{"formula": "hexagonal CaYS2", "sg": "P6_3/mmc", "xc": "DFT (r2SCAN)", "intrinsic resistivity at 300 K [micro-ohm cm]": 28.7}
{"formula": "Sr2IrAuC", "sg": "P4/mmm", "xc": "MACE-MPA-0 (machine-learned potential)", "remark": "without LO-TO splitting", "highest Γ-point phonon frequency [cm-1]": 652}